PBEsol gives the neutral point defect Nb_Ir in A15 Nb3Ir (32 atoms per supercell) a density of electronic states g(E) within roughly 0.4 eV on either side of the Fermi level of 0.786 states/eV per atom.